First-principles data

## PtNi3Si4 in P21/m, (010) surface, 5.1 Å film
r²SCAN+rVV10 results
remark: doubtful: it includes the strain energy of another functional's geometry
specific surface energy: 2.07 J/m^2

## Ga2Hf2Pt(100) surface in C2/m, 9.0 Å thick layer
r²SCAN+SOC results
remark: doubtful: it includes the strain energy of another functional's geometry
specific surface energy: 1.98 J/m^2

## Co6Ga5Hf(010) surface in Cmmm, 18.3 Å thick layer
r2SCAN results
specific surface energy: 1.50 J/m^2

## AlAu(001) surface in P4/nmm, 21.0 Å thick layer
PET-MAD-S 1.6 (machine-learned potential) results
specific surface energy: 0.71 J/m^2

## Cd2OS(110) surface in Cmc2_1, 3.5 Å thick layer
r²SCAN+SOC results
remark: doubtful: it includes the strain energy of another functional's geometry
specific surface energy: 0.41 J/m^2

## Ni2SnZr(10-10) surface in P6_3/mmc, 7.3 Å thick layer
HSEsol results
remark: doubtful: it includes the strain energy of another functional's geometry
specific surface energy: 2.30 J/m^2

## CHfNbS(11-20) surface in P-6m2, 8.3 Å thick layer
HSE06 results
remark: doubtful: it includes the strain energy of another functional's geometry
specific surface energy: 2.29 J/m^2

## As2In2Mg(10-10) surface in P6_3/mmc, 10.5 Å thick layer
HSE06 results
remark: doubtful: it includes the strain energy of another functional's geometry
specific surface energy: 0.99 J/m^2

## KCd2Zn2As3 in R-3m, (11-20) surface, 4.2 Å film
HSE06 results
specific surface energy: 0.38 J/m^2

## Pb3SSn2Te4(11-20) surface in R3m, 6.7 Å thick layer
PBEsol results
specific surface energy: 0.44 J/m^2

## MoNbW2(010) surface in Immm, 6.7 Å thick layer
r2SCAN results
specific surface energy: 3.29 J/m^2

## Ag3Au4Sn2(110) surface in C2/m, 7.7 Å thick layer
LDA results
remark: doubtful: it includes the strain energy of another functional's geometry
specific surface energy: 1.00 J/m^2

## Cu3Pt(311) surface in Pm-3m, 6.6 Å thick layer
r2SCAN results
specific surface energy: 1.92 J/m^2

## GeSi5VW2(010) surface in Fmm2, 6.8 Å thick layer
r2SCAN results
specific surface energy: 2.43 J/m^2

## AuInLaZn2(100) surface in I-4m2, 6.5 Å thick layer
PBEsol results
specific surface energy: 1.09 J/m^2

## GaMg2(10-10) surface in R32, 9.2 Å thick layer
r2SCAN results
specific surface energy: 0.70 J/m^2

## BaPt4Al4 in I4/m, (101) surface, 8.2 Å film
HSE06 results
remark: doubtful: it includes the strain energy of another functional's geometry
specific surface energy: 1.40 J/m^2

## HfInPd2(110) surface in P4/mmm, 7.1 Å thick layer
r²SCAN+SOC results
remark: doubtful: it includes the strain energy of another functional's geometry
specific surface energy: 1.20 J/m^2

## AgCu2Sr(11-20) surface in R3m, 8.6 Å thick layer
MS0 results
remark: doubtful: it includes the strain energy of another functional's geometry
specific surface energy: 0.88 J/m^2

## Pd3Ta(100) surface in Pmmn, 4.5 Å thick layer
r²SCAN+SOC results
remark: doubtful: it includes the strain energy of another functional's geometry
specific surface energy: 1.88 J/m^2

## NbRhTaTi(110) surface in F-43m, 6.7 Å thick layer
MACE-MPA-0 (machine-learned potential) results
specific surface energy: 2.18 J/m^2

## gamma-FeLiO2(001) surface in I4_1/amd, 4.1 Å thick layer
PBEsol results
specific surface energy: 0.74 J/m^2

## Fe2Co3 in R-3m, (10-11) surface, 6.4 Å film
MACE-MPA-0 (machine-learned potential) results
remark: not the ground state
specific surface energy: 2.40 J/m^2

## Pt4Pd4Bi in I4/mmm, (100) surface, 12.7 Å film
rev-vdW-DF2 results
remark: doubtful: it includes the strain energy of another functional's geometry
specific surface energy: 1.98 J/m^2

## Mg2Pd(101) surface in I4/mcm, 10.5 Å thick layer
r²SCAN+SOC results
remark: doubtful: it includes the strain energy of another functional's geometry
specific surface energy: 1.11 J/m^2

## AuHgS(001) surface in C2/m, 12.9 Å thick layer
PET-OMAD-S (machine-learned potential) results
specific surface energy: 0.59 J/m^2

## MnPPd(100) surface in P4/nmm, 7.3 Å thick layer
PBEsol results
specific surface energy: 1.74 J/m^2

## Ge2In3RuY3(10-10) surface in P-62m, 6.3 Å thick layer
PBEsol results
specific surface energy: 1.22 J/m^2

## Ag7Cu2 in P-3m1, (10-11) surface, 9.7 Å film
HISS results
remark: doubtful: it includes the strain energy of another functional's geometry
specific surface energy: 0.97 J/m^2

## InScZr(100) surface in I4mm, 6.6 Å thick layer
r2SCAN results
specific surface energy: 1.50 J/m^2

## ordered CdS0.2Se0.8(100) surface in I-4m2, 8.5 Å thick layer
PBEsol results
specific surface energy: 0.35 J/m^2

## Hf3MoRu2(110) surface in P4/mmm, 11.4 Å thick layer
HISS results
remark: doubtful: it includes the strain energy of another functional's geometry
specific surface energy: 2.76 J/m^2